We ran LDA on Pb substituting for Al in Hf2Ni4ZnAl [P-3m1] (1 in 4) and found that its near-Fermi-level density of states (DOS, window half-width ≈ 0.4 eV) is 0.605 states/eV per atom.
We ran r2SCAN on gallium replacing zinc in Zn2Ca3As4 [C2/m, No. 12] (1 in 8) and found that its near-Fermi-level density of states (DOS, window half-width ≈ 0.4 eV) is 0.098 states/eV per atom.
When neutral selenium on the ruthenium site in RuSeTe [P213, No. 198] (24-atom cell) is calculated with r2SCAN, the mean outward NN displacement Δr around the defect is 0.189 Å and the maximum displacement of a host atom from its unrelaxed position is 0.207 Å.
We ran HSE06 on a SnCdNaKS4(100) slab [I-4, No. 82] (10.5 Å film) and found that its ionisation energy is 6.67 eV.
We ran r2SCAN+rVV10 on Ba4Te2PS7 [P1, No. 1] (close pair) (remark: doubtful: the reference from which the result counts may be unsound) and found that its defect–defect interaction energy (negative if attractive) is -3.907 eV.
We ran HSE06 on an Al2GaPSb2(010) slab [Cm, No. 8] (8.4 Å film) and found that its electron affinity (EA) is 3.95 eV.
When Zn substituting for Si in Sc3SiTe2 [C2/m] (1 in 6) is calculated with PBEsol, the near-Fermi-level density of states (DOS, window half-width ≈ 0.4 eV) is 0.451 states/eV per atom.
When a beta-Cr2N(10-10) slab (16.3 Å film) is calculated with optPBE-vdW, the near-Fermi-level density of states (DOS, window half-width ≈ 0.2 eV) is 0.984 states/eV per atom.
When Al3Ni3PtCo [P4mm, No. 99] is calculated with PET-OMat-S (machine-learned potential), the ΔEf is -0.52 eV per atom.
We ran HISS on the (11-20) surface of TiNiAl2 [P3m1] (8.4 Å film) and found that its near-Fermi-level density of states (DOS, window half-width ≈ 0.2 eV) is 0.451 states/eV per atom.
We ran r2SCAN on a (110) film of Hf2Au3 (about 7 Å thick) and found that its near-Fermi-level density of states (DOS, window half-width ≈ 0.2 eV) is 0.760 states/eV per atom.
When a CdTe(010) slab [Pbca, No. 61] (18.4 Å film) is calculated with WC, the electron affinity (EA) is 4.05 eV. Experimentally, CdTe (zinc blende, F-43m) has an electron affinity of 4.28 eV (300 K).
When RuNb2Te4 [C2/m, No. 12] is calculated with r2SCAN, the ΔEf is -0.40 eV per atom.
We ran r2SCAN on the (100) surface of Ba2CrO3F [P4/nmm] (5.9 Å film) and found that its ionisation energy is 2.18 eV.
We ran TASK on a two-dimensional (2D) nanosheet of ReWSe3S and found that its near-Fermi-level density of states (DOS, window half-width ≈ 0.4 eV) is 0.387 states/eV per atom.
We ran PBEsol on a TaGaO4(010) slab [Pna21, No. 33] (4.6 Å film) and found that its E_surf is 1.64 J m⁻².
When neutral molybdenum on the aluminum site (next to 6 Al, 2 Cu, 2 Mo and 2 W) in ordered W0.5Mo1.5CuAl5 [Cmmm, No. 65] (32-atom cell) is calculated with r2SCAN+SOC, the near-Fermi-level density of states (DOS, window half-width ≈ 0.4 eV) is 0.291 states/eV per atom.
We ran PBEsol on vanadium replacing gallium in GaInS3 [P61, No. 169] (1 in 6) and found that its net spin magnetic moment per cell is 2 μ_B and its largest local spin magnetic moment μ_spin is 1.538 μ_B.
We ran LDA on Al2Cs2P2S [C2/m, No. 12] (remark: doubtful: it includes the strain energy of another functional's geometry) and found that its ΔEf is -0.87 eV per atom.
When WTa3 [P4/mmm, No. 123] is calculated with PBEsol, the volume per atom is 17.1 Å^3/atom.
When lead replacing thallium in TlKTe2 [I4/mcm, No. 140] (1 in 8) is calculated with BEEF-vdW (remark: doubtful), the net spin magnetic moment per cell is 0.495 μ_B and the largest local spin magnetic moment μ_spin is 0.045 μ_B.
When Mn2VNb [P4/mmm, No. 123] is calculated with PBEsol, the near-Fermi-level density of states (DOS, window half-width ≈ 0.4 eV) is 0.565 states/eV per atom.
We ran r2SCAN+rVV10 on bromine replacing sulfur in sulphotsumoite (Bi3Te2S) (1 in 6) and found that its substitutional energy is -0.21 eV.
We ran rVV10 on a two-dimensional (2D) nanosheet of Sb6SeTe8 [C2/m, No. 12] (2 layers) and found that its orientationally averaged effective hole mass (harmonic average) is 0.205 mₑ.